Crystal & Space group & Theory & Remark & Formation energy per atom [eV/atom] \\
\hline
Sn$_{2}$Mg$_{2}$Sr & P4/nmm & PET-OMAD-S (machine-learned potential) & - & -0.46 \\
FeSbTe & Pnma & LDA & not the ground state; doubtful: it includes the strain energy of another functional's geometry & 0.33 \\
PdBaGe$_{2}$ & R$\bar{3}$m & vdW-DF3-opt1 & doubtful: it includes the strain energy of another functional's geometry & -0.66 \\
W$_{2}$NbZrN$_{4}$ & P$\bar{6}$m2 & PBEsol & - & -0.86 \\
Zr$_{2}$Ti$_{5}$HfO$_{2}$ & I4/mmm & HSE06 & doubtful: it includes the strain energy of another functional's geometry & -1.06 \\
CaC$_{6}$ & P6$_{3}$/mmc & PBEsol & - & -0.11 \\
MgSc2Se4 & P-42m & PBEsol & - & -1.31 \\
Ga$_{2}$ZnAl$_{3}$Cu$_{10}$ & Amm2 & r2SCAN & doubtful: it includes the strain energy of another functional's geometry & -0.15 \\
AgBaSbSe$_{3}$ & P2$_{1}$/m & PBEsol & - & -0.83 \\
MoIr8 & I4/mmm & PET-MAD-S 1.6 (machine-learned potential) & - & -0.14 \\
Mn$_{2}$KRbCl$_{6}$ & Cmmm & r2SCAN+rVV10 & doubtful: it includes the strain energy of another functional's geometry & -1.94 \\
GaInO$_{3}$ & Cmc2$_{1}$ & r2SCAN & doubtful: it includes the strain energy of another functional's geometry & -1.91 \\